DFT results

According to HISS, the neutral carbon interstitial (C_i) in Y8GeAs3Te3 (No. 166) (30-atom supercell) has a N(E) within ~0.4 eV of E_F of 0.249 states/eV per atom. At the LDA level, CsRbHg2 (P-1) (remark: doubtful: it includes the strain energy of another functional's geometry) shows a formation energy from the elements of -0.23 eV per atom. According to HSE06, KRb3Ge2I8 (No. 38) has a cell volume per atom of 45.3 Å³/atom. At the PBEsol+DMFT level, a neutral Rh vacancy in layered LiRhO2 (R-3m) (28-atom cell) shows a largest local d moment surviving at long times in the paramagnet of 0.306 Bohr magnetons and a maximum instantaneous local moment of a d shell of 1.202 Bohr magnetons. According to PBEsol, BaAl2Ti2O8 (No. 147) (remark: doubtful) has a m_e* of 5.15 m_e. As measured, undoped BeTe (F-43m) has a band gap of 2.8 eV (indirect). At the LDA level, bismuth replacing tellurium (BiTe) in beryllium telluride (No. 166) (1 out of 26) shows a calculated largest spacing between adjacent energy levels near the Fermi level of 1.496 eV and a calculated HOMO-LUMO gap of 0.000 eV. According to optB88-vdW, copper molybdate-III(010) (No. 2) (4.8-Å-thick slab) (remark: not the ground state) has a N(E) within ~0.2 eV of E_F of 0.432 states/eV per atom, a spin polarisation near the Fermi level of 8.05 % and a maximum local spin moment of 0.044 Bohr magnetons. According to HSE06, Ta6W5Al(001) (No. 71) (13.6-Å-thick slab) has a WF of 5.09 eV. According to WC+SOC, a (10-10) film of Hf2AlB6 (thickness ≈ 9 Å, indexed as {11-20} in the underlying hexagonal cell) has a N(E) within ~0.2 eV of E_F of 0.368 states/eV per atom. At the rVV10 level, a neutral nitrogen self-interstitial (N_i) in VNCl4 (No. 2) (36 atoms per supercell, pure elements as reference) shows a ΔE_f of 0.76 eV. According to rev-vdW-DF2, the (100) surface of Hf3Zr2Ti2N7 (C2/m) (9.8 Å film) has a N(E) within ~0.2 eV of E_F of 0.395 states/eV per atom. At the LDA level, Li2CaZrAs4 (P4mm) shows a N(E) within ~0.4 eV of E_F of 0.265 states/eV per atom.